Computed values

LaYbS<sub>3</sub> in Cmcm, No. 63 was studied in DFT (r2SCAN), where its Im ε<sub>inter</sub> at ħω = 0.5 eV equals 19, its Im ε<sub>inter</sub> at ħω = 0.75 eV equals 7.1, its Im ε<sub>inter</sub> at ħω = 1 eV equals 3.0, its Im ε<sub>inter</sub> at ħω = 1.25 eV equals 2.0, its Im ε<sub>inter</sub> at ħω = 1.5 eV equals 1.5 and its Im ε<sub>inter</sub> at ħω = 2 eV equals 0.89.

Within r²SCAN+rVV10 shifted to the HSE06 gap, Rb<sub>3</sub>SrCd<sub>2</sub>Cl<sub>9</sub> in P-3m1, No. 164 is found to have a direct absorption edge (α = 1 μm⁻¹) of 5.14 eV, a computed absorption onset relative to the band gap of 0.48 eV, a direct absorption edge (α = 10 μm⁻¹) of 5.70 eV, a direct contribution to the absorption coefficient at 589 nm of 0.00 per μm and an ideal solar cell efficiency η (thickness L = 0.5 μm, direct absorption) of 0.0 %.

GaVO<sub>3</sub> in P2<sub>1</sub>/m, No. 11 was studied in r²SCAN+U, where its largest sphere-integrated spin magnetisation equals 1.55 μB.

KPtAgH6 in P312 was studied in DFT (r2SCAN), where its volume equals 13.3 A^3/atom.

SrLa<sub>2</sub>Rh in R3m, No. 160 was studied in DFT (r2SCAN), where its plasma energy equals 1.49 eV, its root-mean-square Fermi velocity equals 2.49 ×10⁵ m/s, its interconnect figure of merit ρλ equals 59.4 ×10⁻¹⁶ Ω m², its ω<sub>p</sub>,min equals 1.26 eV, its max. plasma freq. equals 1.59 eV and its figure of merit ρλ along the optimal transport axis equals 54.0 ×10⁻¹⁶ Ω m².

Within r²SCAN+rVV10 shifted to the HSE06 gap, Rb<sub>2</sub>ThCl<sub>8</sub> in C2/m, No. 12 is found to have a b-axis refractive index at 589 nm of 1.62, a refractive index at 589 nm in a direction 15° from the a axis of 1.64 and an index of refraction at 589 nm for light polarized 38° from the c-axis of 1.91.

Yb<sub>2</sub>In in Pnma, No. 62 was studied in DFT (r2SCAN), where its heat of formation equals -0.49 eV atom⁻¹.

Within DFT (r2SCAN), BaScZn10 in Pmmm is found to have a volume of 17.6 A^3/atom.

Cu<sub>5</sub>Zn in Cmmm, No. 65 was studied in DFT (r2SCAN), where its zinc electric field gradient (V<sub>zz</sub>) equals -0.03 ×10²¹ V/m².

Within r²SCAN+U, Na3CeI6 in C2 is found to have a magnetization of 0.029 T.

Within hybrid DFT (HSE06), RbCrP<sub>2</sub>O<sub>5</sub>S<sub>2</sub> in C2, No. 5 is found to have a computed E<sub>g</sub>^dir of 3.94 eV.

Pd12SnBi3 in P4/mmm was studied in DFT (r2SCAN), where its occupation n_6s per Bi atom equals 1.7, its band center ε_6s − E<sub>F</sub> of occupied Bi states equals -11.54 eV, its occupation n_6p per Bi atom equals 3.0 and its band center ε_6p − E<sub>F</sub> of occupied Bi states equals -4.73 eV.

SmTb<sub>2</sub>YN<sub>4</sub> in P2/m, No. 10 was studied in r²SCAN shifted to the HSE06 gap (remark: 4f levels left out), where its computed absorption onset relative to the band gap equals 0.19 eV, its direct absorption edge (α = 10 μm⁻¹) equals 1.22 eV, its direct contribution to the absorption coefficient at 589 nm equals 22 per μm and its ideal solar cell efficiency η (thickness L = 0.5 μm, direct absorption) equals 24.0 %.

Within r²SCAN+rVV10 shifted to the HSE06 gap, K<sub>2</sub>AgNbS<sub>4</sub> in Fddd, No. 70 is found to have a n (E ∥ a, λ = 589 nm) of 2.42, a b-axis refractive index at 589 nm of 2.34 and a refractive index n<sub>c</sub> at 589 nm of 2.28.

CaY<sub>2</sub>Zn<sub>3</sub> in P4/mmm, No. 123 was studied in DFT (r2SCAN), where its real dielectric function ε<sub>1</sub>(633 nm) equals -3.1 and its imaginary relative permittivity (2nk) at 633 nm equals 14.

C<sub>6</sub>H<sub>9</sub>AsO<sub>6</sub> (arsenic(III) acetate) in R3c, No. 161 was studied in r²SCAN+rVV10, where its rigidity modulus equals 4.3 GPa, its Young's modulus equals 11.6 GPa, its Poisson's coefficient ν equals 0.34, its D<sub>calc</sub> equals 1.91 g/cm3, its B equals 12.0 GPa and its universal anisotropy equals 0.08.

LiAc<sub>2</sub>PtO<sub>6</sub> in P2<sub>1</sub>/c, No. 14 was studied in DFT (r2SCAN), where its abs(m<sub>spin</sub>) on Pt (SOC) equals 0.22 μB and its net spin moment with SOC equals 0.65 μB per formula unit.

Rb<sub>4</sub>GaBr<sub>7</sub> in C2, No. 5 was studied in DFT (r2SCAN), where its r2SCAN gap without SOC equals 3.00 eV.

CuSb<sub>3</sub>(PO<sub>4</sub>)<sub>6</sub> in R3, No. 146 was studied in DFT (r2SCAN), where its electron effective mass along c equals 42 m_e.

Within DFT (r2SCAN), Ba2Ag5In4 in Fmmm is found to have a d<sub>NN</sub>(Ag–In) of 2.83 Å and a d<sub>NN</sub>(Ba–In) of 3.52 Å.

CaCu<sub>2</sub>ZnAl in Imm2, No. 44 was studied in DFT (r2SCAN), where its ratio of absorption cross-section to particle volume for a small sphere suspended in water at wavelengths of 400 to 700 nm equals 28 μm²/μm³ and its ratio of absorption cross-section to particle volume for a small sphere suspended in water at wavelengths of 700 to 1350 nm equals 2.9 μm²/μm³.

K2BeGeSe4 in I-4 was studied in r²SCAN+rVV10, where its hole effective mass m<sub>h</sub>* in the (001) plane equals 1.0 m_e and its m*<sub>h</sub>,∥c equals 0.45 m_e.

Cu<sub>3</sub>Au<sub>8</sub>Ga<sub>2</sub> in P2/m, No. 10 was studied in DFT (r2SCAN), where its occupation n_4p per Ga atom equals 2.4 and its band center ε_4p − E<sub>F</sub> of occupied Ga states equals -4.17 eV.

Within DFT (r2SCAN), Ti5Pt in Cmmm is found to have a plasma energy of 2.49 eV, a root-mean-square Fermi velocity of 2.36 ×10⁵ m/s, an interconnect figure of merit ρλ of 21.4 ×10⁻¹⁶ Ω m², an ω<sub>p</sub>,min of 2.16 eV, a max. plasma freq. of 2.81 eV and a figure of merit ρλ along the optimal transport axis of 19.2 ×10⁻¹⁶ Ω m².